| formula | symmetry | system | method | result |
|---|---|---|---|---|
| NaBaAlTe3 | Cmcm | no spin | r²SCAN | crystal density 4.61 g/cc; cohesive energy (E_coh) 3.49 eV per atom |
| Ta₃WO₆ | P1̄ | - | r²SCAN | formation enthalpy -2.4 eV per atom |